CuScS2 (R-3m) by DFT (r2SCAN) → net spin moment 0.00 μ_B/atom
orthorhombic Ca2 N3 P1 (Cmc2₁, no. 36) by DFT (r2SCAN) → net spin moment 0.00 μ_B/atom
rhombohedral C1 Mo2 Tc1 (R3̄m, no. 166) by DFT (r2SCAN) → net spin moment 0.00 μ_B/atom
tetragonal I2 Li1 (P4₂/mnm, no. 136) by r²SCAN+rVV10 → net spin moment 0.00 μ_B/atom